HISS gives an O vacancy with added NH near the interface of HfO2/SiO2 on Si(001) (model 2) (interface 1 (SiO2 on the upper Si(001) face), 0.0 Å into the Si) (remark: one site in one model; not checked against measurements) a passivation reaction energy (negative = exothermic) with N2 and H2 molecules as reservoirs, EF at mid-gap of Si of -2.40 eV and a passivation ΔE (exothermic negative) for reaction with NH3 giving off H2, Fermi level at gap center of silicon of -1.17 eV.